Simulation summary

## hydroxylated MgO(111) surface with 13.1 bridging OH groups per nm², C atom (in CH3O3S; bonded to 3 H and S) of the adsorbed product of the step OH* + MeSO3H → O3SMe* + H2O, adsorption density 1.09 nm⁻²
HSE06 ΔSCF on r2SCAN+rVV10 geometries results
remark: its lab check passed, but had no case like this; the product may have lower forms
C 1s XPS binding energy referred to the vacuum level of the surface before adsorption and calibrated to a single measured peak: 289.12 eV

## bare Si(100), with buckled dimers (p(2×2)), C atom (bonded to H, N and 2 C; one of 2 alike) of intact adsorbed SiH3(NiPr2), coverage 0.85 per nm²
r2SCAN ΔSCF on r2SCAN+rVV10 geometries results
remark: its lab check passed, but had no case like this; at best metastable, as a reacted form is lower
C 1s XPS binding energy referred to the vacuum level of the surface before adsorption and calibrated to a single measured peak: 291.16 eV

## clean Mo(110) surface, C atom (bonded to 2 H and 2 C) of intact adsorbed (2,4-dimethylpentadienyl)(ethylcyclopentadienyl)ruthenium, adsorption density 0.89 nm⁻²
RPBE ΔSCF on r2SCAN+rVV10 geometries results
remark: its lab check passed, but had no case like this; partly dissociated, with a bond stretched by over 18%; the hole is probably overscreened in this small cell; a charge-transfer final state, so the main line may lie higher
binding energy E<sub>b</sub> of the carbon 1s level with respect to the Fermi energy after calibration to one experimental line: 285.76 eV

## (2×2)-O_hcp/Ru(0001) at θ_O = 0.25, C atom (in C6H18N3Si; bonded to 3 H and N; one of 6 alike) of reacted SiH(NMe2)3 (split into C6H18N3Si (on O) and H (on Ru)), adsorption density 0.99 nm⁻²
PBEsol ΔSCF on r2SCAN+rVV10 geometries results
remark: its lab check passed, but had no case like this; other products may be lower; the hole is probably overscreened in this small cell
binding energy E<sub>b</sub> of the carbon 1s level with respect to the Fermi energy after calibration to one experimental line: 286.09 eV

## clean Si-Co-Si trilayer-terminated CoSi<sub>2</sub>(111), C atom (bonded to 3 H and N; one of 4 alike) of intact adsorbed SiH2(NMe2)2, adsorption density 0.91 nm⁻²
RPBE ΔSCF on r2SCAN+rVV10 geometries results
remark: its lab check passed, but had no case like this; partly dissociated, with a bond stretched by over 18%
binding energy E<sub>b</sub> of the carbon 1s level with respect to the Fermi energy after calibration to one experimental line: 285.28 eV

## 0.25 ML O(fcc)/Ir(111)-(2×2), C atom (in C5H5; bonded to H and 2 C, and to Ir of the surface; one of 5 alike) of the adsorbed product of the step RuCp2 → Ru(C5H5)* + C5H5*, adsorption density 0.98 nm⁻²
RPBE ΔSCF on r2SCAN+rVV10 geometries results
remark: its lab check passed, but had no case like this; the product may have lower forms
binding energy E<sub>b</sub> of the carbon 1s level with respect to the Fermi energy after calibration to one experimental line: 284.13 eV

## bare monoclinic HfO2(-111), C atom (in C4H12NSi; bonded to 3 H and N; one of 2 alike) of reacted SiMe2(NMe2)2 (split into C4H12NSi (on Hf and O) and C2H6N (on Hf)), coverage 0.76 per nm²
HSE06 ΔSCF on r2SCAN+rVV10 geometries results
remark: its lab check passed, but had no case like this; other products may be lower
C 1s XPS binding energy referred to the vacuum level of the surface before adsorption and calibrated to a single measured peak: 291.33 eV

## (101)-oriented α-cristobalite SiO<sub>2</sub> with a single-silanol surface concentration of 4.9 × 10¹⁴ cm⁻², C atom (bonded to 3 H and In; one of 3 alike) of intact adsorbed InMe3, adsorption density 0.61 nm⁻²
HSE06 ΔSCF on r2SCAN+rVV10 geometries results
remark: its lab check passed, but had no case like this
C 1s XPS binding energy referred to the vacuum level of the surface before adsorption and calibrated to a single measured peak: 288.62 eV

## clean NiAl(110) slab, C atom (bonded to 3 H and N) of intact adsorbed MeNH2, adsorption density 1.08 nm⁻²
PBEsol ΔSCF on r2SCAN+rVV10 geometries results
remark: its lab check passed, but had no case like this
binding energy E<sub>b</sub> of the carbon 1s level with respect to the Fermi energy after calibration to one experimental line: 286.18 eV

## clean TiN(100) slab, C atom (bonded to 3 H and Si; one of 3 alike) of intact adsorbed trimethyl(pyrrolidino)silane, adsorption density 0.86 nm⁻²
r2SCAN ΔSCF on r2SCAN+rVV10 geometries results
remark: its lab check passed, but had no case like this; the hole is probably overscreened in this small cell
binding energy E<sub>b</sub> of the carbon 1s level with respect to the Fermi energy after calibration to one experimental line: 285.68 eV

## clean RuAl(110) slab, C atom (in C2H5; bonded to 2 H and C, and to 2 Ru of the surface; one of 2 alike) of reacted GaEt3 (split into C2H5Ga (on Al and Ru) and 2 × C2H5 (on Ru)), adsorption density 1.00 nm⁻²
r2SCAN ΔSCF on r2SCAN+rVV10 geometries results
remark: its lab check passed, but had no case like this; other products may be lower
binding energy E<sub>b</sub> of the carbon 1s level with respect to the Fermi energy after calibration to one experimental line: 284.78 eV

## clean Co(0001) surface, C atom (in C2H5; bonded to 2 H and C, and to 3 Co of the surface) of reacted GaEt3 (split into C4H10Ga (on Co) and C2H5 (on Co)), adsorption density 1.19 nm⁻²
PBEsol ΔSCF on r2SCAN+rVV10 geometries results
remark: its lab check passed, but had no case like this; other products may be lower
binding energy E<sub>b</sub> of the carbon 1s level with respect to the Fermi energy after calibration to one experimental line: 284.12 eV

## gaseous methyltrioxorhenium (ReO3Me), C atom (bonded to 3 H and Re), gas phase, single molecule
r2SCAN ΔSCF on r2SCAN+rVV10 geometries results
remark: its lab check passed, but lacked some of these elements
C 1s photoelectron peak position on a vacuum-referenced binding-energy scale calibrated with one experimental line: 291.54 eV
XPS chemical shift of C 1s vs. C bonded to 4 H in CH<sub>4</sub>(g): 0.70 eV
C 1s BE shift, initial-state part (reference: C bonded to 4 H in gas-phase CH<sub>4</sub>): 1.75 eV
C 1s BE shift due to final-state effects, referenced to C with 4 bonded H neighbors in CH<sub>4</sub> vapor: -1.05 eV

## gaseous tetraethyltin (SnEt4), C atom (bonded to 2 H, C and Sn; one of 4 alike), gas phase, single molecule
RPBE ΔSCF on r2SCAN+rVV10 geometries results
C 1s photoelectron peak position on a vacuum-referenced binding-energy scale calibrated with one experimental line: 289.41 eV
XPS chemical shift of C 1s vs. C bonded to 4 H in CH<sub>4</sub>(g): -1.43 eV

## clean W(110) surface, C atom (in CO; bonded to O, and to 3 W of the surface) of the adsorbed product of the step Mo(CO)6 → Mo(CO)5* + CO*, adsorption density 0.88 nm⁻²
RPBE ΔSCF on r2SCAN+rVV10 geometries results
remark: its lab check passed, but had no case like this; the product may have lower forms
binding energy E<sub>b</sub> of the carbon 1s level with respect to the Fermi energy after calibration to one experimental line: 284.64 eV

## hydroxylated α-Al2O3(0001), with 15.3 bridging OH per nm², C atom (in C2F3O2; bonded to 2 O and C) of the adsorbed product of the step OH* + CF3COOH → O2CCF3* + H2O, coverage 0.73 per nm²
PBEsol ΔSCF on r2SCAN+rVV10 geometries results
remark: its lab check passed, but had no case like this; the product may have lower forms; less sure, as electrons probably drifted into a level that the hole pulls down
C 1s XPS binding energy referred to the vacuum level of the surface before adsorption and calibrated to a single measured peak: 293.16 eV